First-principles data

Q: What does HISS give for a V_O complex with 2 N replacing 2 neighboring O, near the a-La2O3/a-SiO2 interface (d_int = 0.5 Å (in a-La2O3, from interface #1)) (remark: one site in one model; a metastable level in HSE06; involves a charge at which the stack's own anions bond to each other; the same calculation in HSE06 missed its lab check)?
A: The thermodynamic charge-state transition energy (+2/+1) measured from the valence band top of amorphous La2O3 is 2.27 eV.